Simulation summary

* CdZnNF in P3m1, (11-20)-oriented surface, 6.8 Å thick film: DFT (PBE) (remark: doubtful: it includes the strain energy of another functional's geometry) surface energy 0.53 J/m2
* Mg<sub>2</sub>CdO<sub>3</sub> in Immm, (010)-oriented surface, 8.9 Å thick film: MACE-MPA-0 (machine-learned potential) surface energy 0.55 J/m2
* SnO<sub>2</sub> in P3<sub>2</sub>21, (0001)-oriented surface, 10.4 Å thick film: MACE-MPA-0 (machine-learned potential) surface energy 0.35 J/m2
* Ta2O5 in Cmmm, (110) surface, 11.0 Å film: DFT (PBEsol) (remark: doubtful: it includes the strain energy of another functional's geometry) surface energy 0.67 J/m2
* reidite (ZrSiO<sub>4</sub>) in I4<sub>1</sub>/a, (001)-oriented surface, 10.5 Å thick film: DFT (PBEsol) surface energy 1.09 J/m2
* epsilon-TiH2 in I4/mmm, (101) surface, 7.6 Å film: DFT (LDA) (remark: doubtful: it includes the strain energy of another functional's geometry) surface energy 1.73 J/m2
* rock-salt PbTe, (110)-oriented surface, 9.3 Å thick film: WC (remark: doubtful: it includes the strain energy of another functional's geometry) surface energy 0.32 J/m2
* HgGeSb<sub>2</sub> in R3m, (11-20)-oriented surface, 6.7 Å thick film: DFT (r2SCAN) (remark: doubtful: it includes the strain energy of another functional's geometry) surface energy 0.30 J/m2
* ordered Sc<sub>0.6</sub>Ga<sub>0.4</sub>N in C2/m, (100)-oriented surface, 4.5 Å thick film: PET-OMAD-S+D3(BJ) (machine-learned potential) surface energy 3.48 J/m2
* L12 Au<sub>3</sub>Ni, (111)-oriented surface, 11.5 Å thick film: EAM (force field) surface energy 1.04 J/m2
* hexagonal InN, (11-20)-oriented surface, 5.4 Å thick film: PBE+D3(BJ) (remark: doubtful: it includes the strain energy of another functional's geometry) surface energy 1.61 J/m2
* ordered In<sub>0.5</sub>Al<sub>0.5</sub>Bi in R-3m, (11-20)-oriented surface, 4.3 Å thick film: DFT (PBE) surface energy 0.29 J/m2
* AlGa<sub>2</sub>B<sub>3</sub>N<sub>6</sub> in Cm, (010)-oriented surface, 8.6 Å thick film: DFT (PBEsol) (remark: doubtful: the cells may differ in a second way, such as a distortion that only some of them made, so their differences needn't come from the stated change) surface energy 0.31 J/m2
* MgZn<sub>5</sub>O<sub>6</sub> in P31m, (10-10)-oriented surface, 14.6 Å thick film: rigid-ion Morse (force field) surface energy 1.28 J/m2
* BeGeAs<sub>2</sub> in P3m1, (11-20)-oriented surface, 9.5 Å thick film: DFT (PBE) (remark: doubtful: it includes the strain energy of another functional's geometry) surface energy 0.61 J/m2
* ordered In<sub>0.4</sub>Al<sub>0.6</sub>P<sub>0.8</sub>As<sub>0.2</sub> in R3m, (11-20)-oriented surface, 4.0 Å thick film: DFT (LDA) (remark: doubtful: it includes the strain energy of another functional's geometry) surface energy 0.78 J/m2
* ordered Mg<sub>0.2</sub>Zn<sub>0.8</sub>S in R3m, (11-20)-oriented surface, 7.6 Å thick film: PET-MAD-S 1.6 (machine-learned potential) surface energy 0.55 J/m2
* NiAl<sub>2</sub> in P2<sub>1</sub>/m, (010)-oriented surface, 4.2 Å thick film: DFT (PBE) surface energy 1.38 J/m2
* Ga<sub>3</sub>PAsSb in Imm2, (100)-oriented surface, 8.2 Å thick film: WC (remark: doubtful: it includes the strain energy of another functional's geometry) surface energy 0.63 J/m2
* TlBiS2 in R-3m, (11-20) surface, 4.2 Å film: MACE-MPA-0 (machine-learned potential) surface energy 0.18 J/m2
* CoNiSi4 in P4/mmm, (101) surface, 6.2 Å film: DFT (PBEsol) surface energy 1.50 J/m2
* Pt2Mo-type VNi<sub>2</sub> in Immm, (001)-oriented surface, 11.1 Å thick film: MEAM (force field) surface energy 2.44 J/m2
* hcp Y in P63/mmc, (10-11) surface, 8.2 Å film: DFT (PBE) (remark: doubtful: it includes the strain energy of another functional's geometry) surface energy 1.00 J/m2
* HfZrO4 in I-4m2, (100) surface, 8.0 Å film: DFT (PBE) surface energy 0.90 J/m2